When orthorhombic LuCoGe$_{2}$ (Cmcm) (r2SCAN structure, axes a < c < b) is calculated with LAK, the areal ballistic conductance for transport normal to the (001) plane is 0.728 ×10¹⁵ S/m², the areal ballistic conductance for transport normal to the (100) plane is 0.608 ×10¹⁵ S/m², the areal ballistic conductance for transport normal to the (010) plane is 0.295 ×10¹⁵ S/m², the areal ballistic conductance for transport normal to the (110) plane is 0.597 ×10¹⁵ S/m², the areal ballistic conductance for transport normal to the (101) plane is 0.680 ×10¹⁵ S/m² and the areal ballistic conductance for transport normal to the (011) plane is 0.712 ×10¹⁵ S/m². We ran scalar-relativistic r²SCAN on an isolated pair of neutral Mn and Mo atoms (lowest electronic state found, positive if the Mo end is positive) and found that its dipole moment at a separation of 0.25 Å is 1.38 D, its dipole moment at a separation of 0.3 Å is 3.51 D, its dipole moment at a separation of 0.35 Å is 2.42 D, its dipole moment at a separation of 0.4 Å is 0.92 D, its dipole moment at a separation of 0.45 Å is -0.42 D and its dipole moment at a separation of 0.5 Å is -1.47 D. When the decomposition of adsorbed SiI$_{3}$N(C(CH$_{3}$)(NCH$_{3}$))(CH$_{3}$) to adsorbed N,N'-dimethylacetamidinate and adsorbed SiI$_{3}$ over the Ni/Si-terminated (111) surface of NiSi (Me-amd: N,N'-dimethylacetamidinate) is calculated with harmonic transition-state theory on rev-vdW-DF2 (remark: this method missed its lab check on barriers; a lower path, on which other bonds change too, may exist; only an estimate, as no saddle converged), the log₁₀(k_−1/s⁻¹), reverse step, per site with θ = 1 for each reacting adsorbate, T = 300 °C is -11.7 and the log₁₀ of the surface reaction probability per collision from the gas phase at 300 °C is -4.4. We ran B2GP-PLYP-D3(BJ)//ωB97X-D3(BJ) on the gas-phase dissociative ionization e⁻ + BF3(py) → BF2(py) + F⁺ + 2 e⁻ (py: pyridine) (remark: not checked against measurements) and found that its thermodynamic threshold (T = 0 K) is 23.24 eV. We ran GGA-PBEsol on Cu(Mo) Σ11 (113)/[1-10] symmetric tilt grain boundary, fcc Cu host with Mo at the boundary (one solute atom per 0.85 nm²) (remark: the same calculation in r2SCAN missed its lab check) and found that its min E$_{seg}$ vs. substitutional solute in bulk Cu (E$_{seg}$ < 0: segregation favored) is -0.20 eV. When F substituting for Al in an off-center position in tetragonal Al$_{3}$Nb (I4/mmm) (the 4d Al site, D022 structure) is calculated with r²SCAN + defect scattering theory (remark: not checked against measurements; only the initial slope, as a whole at.% may add far less), the orientationally averaged specific residual resistivity (dilute limit) is 281 μΩ cm per at.%, the dilute-limit defect resistivity per at.% for current along a is 209 μΩ cm per at.% and the c-axis residual resistivity per atomic percent in the dilute limit is 425 μΩ cm per at.%. When CH$_{3}$ adsorbate on a clean RuAl(110) substrate (coverage 1.00 per nm², intact) is calculated with r²SCAN+rVV10, the Q$_{Bader}$(adsorbate), net is -0.52 e, the work function change upon adsorption is -0.29 eV and the absolute Hirshfeld spin moment of the adsorbate is 0.00 μB. We ran r²SCAN on W (Im-3m) (under a constant hydrostatic pressure of 8 GPa, in shear on (112) along [-1-11], other stresses relaxed, stress and strain counted from the hydrostatic state) and found that its shortest W–W bond length at peak stress among bonds present in the unstrained crystal is 2.64 Å and its d$_{max}$(W–W) at peak stress over the neighbour pairs of the undeformed lattice is 3.43 Å. We ran HSE06 on the Al$_{Si}$–O$_{i}$ pair in Si (charge 0, spin 1/2, about Cs symmetry) (remark: this charge is never the stable one; probably depends on the cell's size; sensitive to the k-mesh) and found that its N↑ − N↓ summed over all Al atoms is 0.13 electrons, its N↑ − N↓ summed over all O atoms is 0.03 electrons and its N↑ − N↓ summed over all Si atoms is 0.84 electrons. We ran GGA-PBEsol on Ge-substituted rutile TiO$_{2}$ (1 Ge_Ti per 8-f.u. cell) ((110) film clamped to the lattice of IrO2, space group Cm, the ideal rutile cell's axes a ≤ b, single domain at 0 K and fixed strain) (remark: the same calculation in r2SCAN+rVV10 missed its lab check; for one orientation of the dopants; the cell is polar, so this may be a frozen ferroelectric's response; undoped rutile TiO2 comes out much too soft) and found that its secant permittivity along the film normal between ±1 MV/cm is 113, its change in out-of-plane polarization from 0 to 1 MV/cm, for the stiffer sign of the field is 8.96 μC/cm² and its energy-storage density W at 1 MV/cm normal to the film in the stiffer sense is 4.40 J/cm³. When the reaction [C6H5N]H* + Ru(EtCp)2 → [C6H5N]Ru(EtCp)* + EtCpH (Ru(EtCp)2 = bis(ethylcyclopentadienyl)ruthenium) at a full inhibitor layer of aniline (bound by aniline + OH* → C6H6N* + H2O; 3.9 per nm²), less one molecule per cell, on a-Ta$_{2}$O$_{5}$ slab with 4.7 surface OH per nm² (1.27 nm² cell) is calculated with rev-vdW-DF2//r²SCAN+rVV10 (remark: not checked against measurements; crowded by its periodic images; one patch of a glass that a learned potential made; the slab has a lower form), the transition-state energy relative to the adsorbed state is 2.79 eV. When an In atom (bonded to 5 O; 3.12 Å from the defect) at interstitial H (charge +1; as a hydroxyl; nearest metals In at 2.6 Å, In at 2.6 Å, Ga at 2.7 Å, In at 3.1 Å and Zn at 3.2 Å) in amorphous indium gallium zinc oxide with an atomic ratio of In:Ga:Zn = 10:1:1 is calculated with r²SCAN (remark: such values missed their lab check, which had only other elements; a learned potential made the glass), the ¹¹⁵In NQCC (C_Q) is 116 MHz and the quadrupolar asymmetry parameter η$_{Q}$ is 0.09. We ran CCSD(T)//ωB97X-D3(BJ) on the gas-phase dissociation SnCl2(OMe) → SnCl2 + OCH3 (remark: not checked against measurements) and found that its bond dissociation energy at 0 K is 1.35 eV. When V_O in amorphous In-Ga-Zn-O (In:Ga:Zn = 1:4:1 at. ratio) (mean over O sites bonded to 3 Ga + 1 Zn) is calculated with r²SCAN (remark: a learned potential made the glass; not checked against measurements), the energy relative to the average O site, charge +2 is -0.30 eV. When an O atom (neighbours Zn at 1.93 Å (which has 4 O), In at 2.04 Å (5 O), In at 2.20 Å (6 O)) in amorphous indium gallium zinc oxide with an atomic ratio of In:Ga:Zn = 1:2:1 (defect-free, quenched sample 1) is calculated with r²SCAN (remark: not checked against measurements; a learned potential made the glass), the O 1s BE shift (initial state only) vs. mean O BE of the defect-free film is -0.21 eV. We ran ωB97X-D3(BJ) on the transition state of the gas-phase reaction Hf(MeCp)2(CH3)2 + cyclo[NHSiH2NHSiH2] → Hf(cyclo[NSiH2NHSiH2])(MeCp)(CH3)2 + MeCpH (singlet path; second reactant: a molecular model of a silazane ring of two Si; surface modeled: silicon nitride; MeCpH: 1-methylcyclopentadiene) and found that its absolute value of the imaginary frequency is 1268 cm⁻¹ and its Hirshfeld charge of the first reactant fragment is 0.07 e. We ran GGA-PBEsol on transgranular (lattice) diffusion of Re in fcc Ir (remark: the same calculation in r2SCAN missed its lab check; not relaxed in its magnetic state) and found that its energy of substitutional Re paired with an Ir-site vacancy, relative to the lowest-energy Re state there is 1.86 eV. When the H$_{i}$ defect in 3C-SiC (3C polytype, charge 0, spin 1/2, about Cs symmetry) is calculated with r²SCAN on HSE06 geometries (remark: this charge is never the stable one; the cell is far too small for this state), the N↑ − N↓ summed over all C atoms is 0.23 electrons, the N↑ − N↓ summed over all H atoms is 0.02 electrons and the N↑ − N↓ summed over all Si atoms is 0.76 electrons. When [Ga(C$_{2}$H$_{7}$NO)(OH)(H$_{2}$O)$_{3}$]²⁺ dissolved in water (octahedral, singlet, ligand bound by 1 alcohol OH and 1 amine N, protonated at coordinated alcohol O; ligand, in any protonation state: ethanolamine) is calculated with B3LYP-D4/C-PCM with no outer waters, the internuclear distance between the most positively charged H and the O bonded to it is 0.973 Å, the ZPVE is 500.3 kJ/mol and the CN(Ga) is 6. When the reaction O-H* + (O)2WCl3* → (O)3WCl2* + HCl (later ligand exchange; following O-H* + WCl5 → O-WCl4* + HCl and then O-H* + O-WCl4* → (O)2WCl3* + HCl; the grafted W is bonded to two O of the surface) on amorphous SiO$_{2}$ with an areal OH density of 4.1 groups/nm² (1.45 nm² cell) is calculated with r²SCAN+rVV10 (remark: not checked against measurements; one patch of a glass that a learned potential made), the reaction energy to separated products at the most favourable site found is 1.03 eV. We ran collision-limit rate theory on ωB97M-V//ωB97X-D3(BJ) on the vapor-phase ligand metathesis of AlF$_{3}$ with Al(CH$_{3}$)$_{2}$Cl giving AlClF$_{2}$ and Al(CH$_{3}$)$_{2}$F (remark: not checked against measurements; no saddle was found, and the real rate may be far lower; the pair may be trapped as a complex) and found that its log10 of an upper limit on the rate constant (cm³ molecule⁻¹ s⁻¹) at 100 °C in the high-pressure limit is -9.5, its log10 of an upper limit on the rate constant (cm³ molecule⁻¹ s⁻¹) at 200 °C in the high-pressure limit is -9.5, its log10 of an upper limit on the rate constant (cm³ molecule⁻¹ s⁻¹) at 300 °C in the high-pressure limit is -9.5 and its log10 of an upper limit on the rate constant (cm³ molecule⁻¹ s⁻¹) at 400 °C in the high-pressure limit is -9.4. We ran HSE06-D3(BJ) on r²SCAN+rVV10 geometries on one NO molecule on free-standing monolayer h-BN with a triangular nine-atom hole (six B and three N) whose 9 rim atoms each carry one H (remark: r2SCAN+rVV10 missed its lab check on the few such cases measured; partly strain, at r2SCAN+rVV10's lattice constant) and found that its ΔE (free gas → permeation TS) is 0.006 eV and its barrier to pass through the sheet from its deepest physisorption well is 0.181 eV. We ran r²SCAN+rVV10 on a regular Al-O bond near the interface of amorphous Al2O3 on β-Ga2O3(-201) (1.7 Å into the amorphous Al2O3 from interface 1, total charge 0, reaction: among the atoms of Al-O + H2, a step that breaks Al-O and forms Al-H) (remark: one path at one site in one model; a more direct path may be much lower; an end point may not be fully relaxed; not checked against measurements) and found that its transition-state energy relative to the isolated neutral site and gas-phase H$_{2}$ is 2.46 eV. We ran r²SCAN on an O atom (bonded to 2 In and 2 Zn at 1.91 to 2.28 Å) in amorphous indium gallium zinc oxide with an atomic ratio of In:Ga:Zn = 4:2:3 (defect-free, quenched sample 5) (remark: such values missed their lab check; a learned potential made the glass) and found that its ¹⁷O quadrupolar coupling constant C_Q is 2.13 MHz and its quadrupolar asymmetry parameter η$_{Q}$ is 0.56.